Calculated properties

HSE06 gives the neutral In vacancy in indium tin telluride (In2SnTe) (I-42d, no. 122) (32-atom cell, from the pure elements) (remark: doubtful: it includes the strain energy of another functional's geometry) a defect formation energy of 1.8 eV.
HSE06 predicts that the neutral O vacancy (site 3 of 7) in CrBaP2O7 (P-1, no. 2) (44-atom cell, from the pure elements) has a defect formation energy of 4.2 eV.